When Sc3CrS6 [R-3, No. 148] is calculated with DFT-r2SCAN (remark: without LO-TO splitting), the highest-frequency Γ mode without LO–TO splitting is 353 1/cm.